When AgCo (P2_1/m) is calculated with PBEsol, the electronic DOS in a window of about ±0.2 eV centered on the Fermi energy is 0.973 states/eV per atom, the average band velocity magnitude at EF is 2.742 10⁵ m/s, the degree of spin polarisation around EF is -68.08 % and the maximum local spin moment is 1.750 Bohr magnetons.

When C6HBr2N3O6 (C2) is calculated with HSE06+D3(BJ) (remark: without LO-TO splitting), the highest Γ-point phonon frequency is 3238 cm^-1.

We ran PET-OMat-S (machine-learned potential) on AlB3Ga4Sb8 (Pmm2) and found that its GH is 34.21 GPa, its Hill-averaged Young's modulus is 85.90 GPa, its Hill-averaged Poisson ratio is 0.255, its estimated Vickers hardness (empirical correlation) is 5.166 GPa, its polycrystalline longitudinal sound velocity is 4.399 km/s and its transverse wave speed cT in a polycrystalline solid is 2.522 km/s.

We ran HSE06 on HfNV2 (P4/nmm) and found that its formation energy is -0.94 eV atom⁻¹.